DFT results

Q: What does r²SCAN give for CaHF (#26) (remark: doubtful)?
A: The harmonic mean of the directional hole effective masses is 4.102 mₑ.

Task: estimate the MACE-MPA-0 (machine-learned potential) result for Sr$_3$Lu$_4$O$_9$ (#146).
Answer: elastic stiffness constant C$_{44}$ 43.34 GPa, maximum phonon frequency at Γ (simulation cell) 638.3 cm⁻¹, ν (Hill average) 0.293, longitudinal sound speed in the polycrystalline material 5.109 km/s, shear sound speed (polycrystalline) 2.763 km/s and elastic Debye temperature θ$_D$ 368.4 K

Task: estimate the r²SCAN result for a Hf$_{\mathrm{Nb}}$ center in ZrNb$_3$O$_6$ (#148) (1/12 substitution).
Answer: total spin magnetic moment of the cell 1 Bohr magnetons and maximum site-projected spin moment 0.126 Bohr magnetons

Q: What does r²SCAN give for a neutral v$_{\mathrm{Hf}}$ center in Hf$_4$CuGa (#124) (24-atom supercell, elemental reference states)?
A: The ΔE$_f$ is 2.92 eV.

Q: What does PBEsol give for the (001) surface of V2MoGe6 (C222) (6.6 Å film)?
A: The near-Fermi-level density of states (DOS, window half-width ≈ 0.2 eV) is 0.851 states/eV per atom, the spin polarization around the Fermi energy is 4.28 % and the maximum site-projected spin moment is 1.296 Bohr magnetons.

Task: estimate the optB88-vdW result for the (11$\bar{2}$0) surface plane of BaRh$_2$In (#166) (t$_{film}$ = 11.5 Å).
Answer: near-Fermi-level density of states (DOS, window half-width ≈ 0.2 eV) 0.701 states/eV per atom

Q: What does SevenNet-l3i5 (machine-learned potential) give for the (001) surface plane of LaAgZn$_2$ (#62) (t$_{film}$ = 15.3 Å)?
A: The surface formation energy is 0.50 J/m².

Q: What does HSE06 give for a neutral Mo$_{\mathrm{Ru}}$ center (next to 6 Ru, 4 Ta and 4 W) in Ta$_2$W$_2$MoRu$_5$ (#10) (30-atom supercell, elemental reference states) (remark: doubtful: it includes the strain energy of another functional's geometry)?
A: The ΔE$_f$ is 0.07 eV.

Q: What does r²SCAN give for Au substituting for Ru in Ru2Al3 (I4/mmm) (1 in 18)?
A: The near-Fermi-level density of states (DOS, window half-width ≈ 0.4 eV) is 0.237 states/eV per atom.

Task: estimate the TPSS result for a neutral v$_{\mathrm{Mg}}$ center in Mg$_2$RuGa$_3$ (#166) (24-atom supercell).
Answer: near-Fermi-level density of states (DOS, window half-width ≈ 0.4 eV) 0.413 states/eV per atom

Q: What does r²SCAN give for the (101) surface plane of RhCo$_4$Al$_5$ (#123) (t$_{film}$ = 11.2 Å)?
A: The surface formation energy is 2.55 J/m².

Q: What does r2SCAN+rVV10 give for I substituting for Se in Mo2S2SeTe (P-6m2) (1 in 6)?
A: The total spin magnetic moment of the cell is 0.994 Bohr magnetons and the maximum site-projected spin moment is 0.231 Bohr magnetons.